First-principles data

Calculations on LaNiRhGe2 (P4/nmm, tetragonal) with DFT-r2SCAN yield a mean Bader charge (La) of 1.56 e, a mean Bader charge (Ni) of -0.52 e, a mean Bader charge (Rh) of -0.63 e and a mean Bader charge (Ge) of -0.21 e.

Calculations on Tl2PuCl6 (C2/m, monoclinic) with r2SCAN+rVV10 yield a volume of 29.1 Å³ per atom.

Calculations on K2BaGeSe4 (I-42m, tetragonal) with r2SCAN + spin-orbit coupling yield a valence split off energy of 0.18 eV, a valence spin splitting of 0.00 meV, a valence spin splitting coefficient α of 0.10 eV Å and a conduction spin splitting of 0.00 meV.

With DFT-r2SCAN, we obtain for Li2CrPoO6 (R3, rhombohedral) a nearest neighbours (Cr–O) of 1.65 Å, a nearest neighbours (Li–O) of 1.95 Å and a nearest neighbours (Po–O) of 2.03 Å.

Calculations on ScNi4Cu2 (I4/mmm) with DFT-r2SCAN yield a nearest neighbours (Ni–Ni) of 2.35 Å, a nearest neighbours (Cu–Cu) of 2.36 Å and a nearest neighbours (Sc–Ni) of 2.59 Å.

With DFT-r2SCAN, we obtain for La3Al2Si2 (C2/m) an energy of formation of -0.66 eV per atom.

Calculations on SrYAuSe3 (Cmcm, orthorhombic) with r2SCAN+rVV10 yield a shear modulus of 18.7 GPa, a Young's modulus of 50.4 GPa, a Poisson ratio of 0.35, a density of 6.75 g/cm³, a hydrostatic bulk modulus of 54.7 GPa and a universal anisotropy index of 5.1.

With r2SCAN+rVV10 shifted to the HSE06 gap, we obtain for Ba2AuAs (R3m) a computed onset above band gap of 0.12 eV, an onset of direct absorption at 10 per μm of 1.48 eV, a direct absorption at 589 nm of 26 per μm and an efficiency of an ideal solar cell 0.5 μm thick by direct absorption of 28.8 %.

Calculations on Li2CaLuF8 (I-4) with DFT-r2SCAN yield a computed whole band gap of the insulating spin of 9.09 eV.

Calculations on Na2HgIn2I6 (P-1, triclinic) with r2SCAN+rVV10 yield an energy of formation of -0.79 eV per atom.

Calculations on CuMnTeS (R3m, rhombohedral) with DFT-r2SCAN yield an electrons per atom (filled shells, Cu 3d) of 9.7, a band centre from the Fermi level (filled shells, Cu 3d) of -2.60 eV, an electrons per atom (filled shells, Mn 3d) of 5.3, a band centre from the Fermi level (filled shells, Mn 3d) of -3.01 eV, an electrons per atom (filled shells, Te 5s) of 1.8 and a band centre from the Fermi level (filled shells, Te 5s) of -11.24 eV.

With DFT-r2SCAN, we obtain for CaAl (Cmcm) a reflectance (450 nm) of 54 %, a reflectance (550 nm) of 59 %, a reflectance (633 nm) of 62 % and a reflectance (650 nm) of 63 %.

Calculations on Rb3La3PuO8 (R-3m) with r2SCAN+U yield a volume of 20.6 Å³ per atom.

With DFT-r2SCAN, we obtain for Ho3GaS6 (Cmc21, orthorhombic) an electron mass (along b) of 0.85 m_e, an electron mass (along c) of 0.86 m_e and an electron mass (along a) of 0.86 m_e.

With DFT-r2SCAN, we obtain for ZrTiFe2 (Fm-3m, cubic) a states at the Fermi level of 0.73 per eV per atom.

Calculations on YGe2 (Cmmm, orthorhombic) with DFT-r2SCAN yield an energy of formation of -0.65 eV per atom.

Calculations on Rb2NiS2 (Immm) with r2SCAN+rVV10 yield a computed band gap of 0.97 eV.

With DFT-HSE06, we obtain for YbY2Se4 (Pnma) a computed least direct gap of 1.03 eV, a computed band gap with spin-orbit coupling of 0.52 eV and a computed least direct gap with spin-orbit coupling of 0.52 eV.

With DFT-r2SCAN, we obtain for MgV4Ir5 (P4/mmm) (remark: metallic, and in good metals electrons carry most of the heat) a bulk over shear modulus of 1.90, a longitudinal sound speed of 5.31 km/s, a transverse sound speed of 2.95 km/s, a mean sound speed of 3.29 km/s, a Debye temperature of 406 K and a minimum lattice thermal conductivity of 1.1 W/(m K).

With DFT-r2SCAN, we obtain for Sr3Ag4Ge4 (Immm) an elastic constant (C44) of 32.4 GPa, an elastic constant (C55) of 24.0 GPa and an elastic constant (C66) of 25.9 GPa.

Calculations on SrCuGa2 (Cmcm) with DFT-r2SCAN yield a unscreened plasma energy of free electrons of 4.84 eV, a least unscreened plasma energy over polarisations of 4.09 eV, a lowest plasmon of 12.14 eV, a plasmonic quality −ε1/ε2 at 633 nm of 0.01, a sunlight absorbed by an opaque piece of 43 % and a daylight through a 10 nm film of 31 %.

Calculations on C12H14N8S2 (C2/c, monoclinic) with DFT-HSE06 yield a computed least direct gap of 4.74 eV and a computed band gap with spin-orbit coupling of 4.74 eV.

With DFT-r2SCAN, we obtain for TlBrO4 (Pnma, orthorhombic) a volume of 17.8 Å³ per atom.

With r2SCAN+U, we obtain for Sr2CoHfO6 (P4/mmm, tetragonal) a states at the Fermi level per eV per atom of its element (Sr 4d) of 0.001, a states at the Fermi level per eV per atom of its element (Co 3d) of 0.15, a states at the Fermi level per eV per atom of its element (Hf 5d) of 0.013 and a states at the Fermi level per eV per atom of its element (O 2p) of 0.092.